Simulation summary

According to rev-vdW-DF2, Br atom adsorbed on the clean W(110) surface (0.88/nm² coverage) (remark: the same calculation in r2SCAN+rVV10 missed its lab check) has an E_ad (negative values indicate attraction to the surface) of -3.90 eV and a binding energy relative to ½ Br2 (negative = more stable than ½ Br2) of -2.66 eV.
According to r2SCAN-D4/SMD//B3LYP-D4, the transformation of Si(NH2)3(NHCH3) plus H3PO4 into CH3(NH2) plus Si(NH2)3(OP(O)(OH)2) under aqueous conditions (1 M undissociated species in pure water, implicit solvent only) (remark: checked against only a few measurements) has a ΔG of reaction (25 °C) of -97.1 kJ/mol.
At the HSE06 on r2SCAN geometries level, slip by 1/2[1-10] on (111) in ZnSe (space group F-43m) (in the shuffle set, with 2×10²⁰ free electrons per cm³) (remark: not checked against measurements) shows a γ_us (normal relaxation only) of 822 mJ/m².
According to HSE06-D3(BJ)//r2SCAN+rVV10 with a ωB97M-V cluster correction, the reaction GeH3C4H9(g) → GeH2C4H9* + H* (dissociative adsorption) at two bonded surface atoms (bare Si and bare Si) on otherwise H-terminated Si(110) (cell cross-section 1.25 nm² parallel to the surface) (remark: not checked against measurements; other bonds change too; the product isn't quite the equation's) has a ΔE_rxn from the separated reactants to the product of -1.30 eV.
According to PBE0-D3(BJ)/SMD//B3LYP-D4, the aqueous SiF3-H + H2O reaction (Si-H cleavage) (+3 explicit H2O, pure H2O, associative) (remark: this method missed its lab check) has a ΔG(separated reactants → reactant complex) at 25 °C of 24.1 kJ/mol, a G_rel of the 1st intermediate (adduct, T = 25 °C, referenced to separated reactants) of 5.9 kJ/mol, a ΔG of the second intermediate vs. separated reactants (adduct, 25 °C) of 8.1 kJ/mol, a Gibbs energy of the third transition state relative to the separated reactants (Si-H breaks and 2 H transfers, 25 °C) of 54.6 kJ/mol and a G_rel of the product complex (25 °C, reference: infinitely separated reactants) of -62.8 kJ/mol.
According to CCSD(T)//ωB97X-D3(BJ), the gas-phase dissociation TeHF → TeF + H (remark: not checked against measurements) has a bond cleavage energy at 0 K of 2.63 eV.
At the HSE06 on r2SCAN+rVV10 geometries level, w-AlN:Gd with Gd at 16.7% of cation sites (σ = 0, Al40Gd8N48 SQS (one configuration), homogeneous P reversal, wurtzite → h-BN-like → inverted wurtzite) (remark: 4f levels left out) shows a computed band gap (at the transition state) of 3.26 eV.
According to r2SCAN, self-trapped holes (a peroxide at charge +2) in amorphous In-Ga oxide (In:Ga = 1:1) (on atoms within a few Å of an O site at the top of the valence band, originally bonded to Ga at 1.85 Å, In at 2.02 Å, In at 2.22 Å) (remark: a learned potential made the glass; not checked against measurements, and a related check on crystals missed; a single hole may be bound too weakly; one site in one model) has a trap depth E_c − E_t (2+/1+) of 0.98 eV and a trap level E_t − E_v (2+/1+) of 0.59 eV.
At the PBEsol level, O-deficient antipolar orthorhombic (Pbca) HfO2 with 6.25% of the O sites vacant, uncompensated (fully relaxed Hf32O60 supercell) (remark: not checked against measurements) shows a min(a_pc, b_pc, c_pc) of 4.983 Å, an intermediate pseudocubic lattice parameter of 5.002 Å and a longest pseudocubic axis of 5.225 Å.
According to HSE06 ΔSCF, an O atom (bonded to 1 Si at 1.60 Å and 1 Al at 1.71 Å with an angle of 119°; 3.6 Å from the defect's centre; 1.1 Å into the amorphous SiO2 from the interface) at interstitial H (charge -1; 1.5 Å into the amorphous Al2O3 from the interface) in a stack of amorphous Al2O3 on an amorphous SiO2 substrate (remark: atoms' shifts narrowly missed their lab check; one small model of the interface) has an E_B(O 1s, with defect) − E_B(O 1s, same atom without defect) of -0.61 eV.
At the scalar-relativistic r2SCAN level, an isolated pair of neutral Mg and Ba atoms (lowest electronic state found, the interaction energy over the bare nuclei's repulsion) (remark: not checked against measurements) shows an interatomic screening function at 1.8 Å separation of 0.00178, an interatomic screening function at 2 Å separation of 0.00108, an interatomic screening function at 2.2 Å separation of 0.000658, an interatomic screening function at 2.4 Å separation of 0.000395, an interatomic screening function at 2.6 Å separation of 0.000236 and an interatomic screening function at 2.8 Å separation of 0.000150.
At the HSE06 level, an adatom of Au on free-standing monolayer 1T-SnSe2 (remark: not checked against measurements) shows an E_f(q = 0), μ_Au = μ(fcc Au) of 1.04 eV.